DFT results

SevenNet-l3i5 (machine-learned potential) predicts that a neutral As interstitial in Ta3MoAsP3 [Amm2] (24-atom cell, from the pure elements) has a formation energy of 5.6 eV.
vdW-DF-cx gives Pb substituting for Sb (next to 3 Cd and 1 Sb) in Cd3Tl2Sb3 [P-1] (1 in 12) (remark: doubtful: it includes the strain energy of another functional's geometry) a substitution energy of 0.7 eV.
HSE gives monoclinic TiSiO4 [P21/c, monoclinic] a volume of 9 Å³/atom.
PET-MAD-S 1.6 (machine-learned potential) gives hexagonal SrPdTe (strontium palladium telluride) [P-6m2, hexagonal] a volume of 27 Å³/atom.
r²SCAN predicts that an antimony dopant on a germanium site (SbGe) in rhombohedral ordered Mg1.5Zn0.5GeO4 [R-3m, rhombohedral] (1 in 4) has a lattice constant a of 5.926 Å, a lattice constant c of 14.51 Å, a mean distance from the doped site to its 4 nearest neighbours of 1.991 Å and a change in volume per atom of 4.035 %.
r²SCAN predicts that a silicon dopant on an antimony site (SiSb) in triclinic La3SbO3 [P-1, triclinic] (1 in 4) (remark: doubtful) has a substitution energy of 2.1 eV.
DFT-LDA gives the (100) face of monoclinic Zr2Ti4MoN7 (zirconium titanium molybdenum nitride) [C2/m, monoclinic] (9.6 Å film) a work function of 3.4 eV.
GGA-PBEsol predicts that a (101) thin film of Mn3N2 (manganese nitride) (about 11 Å thick, with Co for the outermost Mn) (remark: doubtful) has a mean distance to the nearest neighbour of 1.866 Å, a height between the outermost atoms of 9.158 Å and a distance from a replaced site to the nearest atom of the rest of the film of 1.781 Å.